First-principles data

Calculations on F<sub>5</sub>K<sub>2</sub>Ti [Pnma] with r2SCAN+U and HSE06 yield an ω<sub>LO</sub>,max of 640 cm⁻¹.
Calculations on Cu<sub>2</sub>S<sub>4</sub>SnZn [I-42m] with r²SCAN yield an ω<sub>LO</sub>,max of 356 cm⁻¹.
Calculations on As<sub>2</sub>Cd<sub>2</sub>Sr [P-3m1] with r2SCAN and r2SCAN+rVV10 yield an ω<sub>LO</sub>,max of 204 cm⁻¹.
Calculations on β-Cd<sub>2</sub>ClH<sub>3</sub>O<sub>3</sub> with r²SCAN yield an ω<sub>LO</sub>,max of 3765 cm⁻¹.
Calculations on Pu(SO4)(TeO3) [P21/c] with r2SCAN+rVV10 and HSE06 yield an ω<sub>LO</sub>,max of 1264 cm⁻¹.
With PBEsol+U, we obtain for NaBa3IrO6 [R-3c] an ω<sub>LO</sub>,max of 579 cm⁻¹.
Calculations on Cr<sub>3</sub>O<sub>8</sub>P<sub>2</sub> [P-1] with r2SCAN+U and HSE06 yield an ω<sub>LO</sub>,max of 1208 cm⁻¹.
With r²SCAN, we obtain for BaNbF7 [P21/m] an ω<sub>LO</sub>,max of 671 cm⁻¹.
With r2SCAN and HSE06, we obtain for Er3NiGaS7 [P63] an ω<sub>LO</sub>,max of 409 cm⁻¹.
Calculations on Sr4CrTaO8 [Cmmm] with r2SCAN+U and HSE06 yield an ω<sub>LO</sub>,max of 769 cm⁻¹.
With r²SCAN, we obtain for Na<sub>6</sub>P<sub>4</sub>W [P6<sub>3</sub>mc] an ω<sub>LO</sub>,max of 434 cm⁻¹.
With r2SCAN+rVV10 and HSE06, we obtain for C<sub>2</sub>H<sub>4</sub>CuN<sub>8</sub>O<sub>2</sub> [P-1] an ω<sub>LO</sub>,max of 3378 cm⁻¹.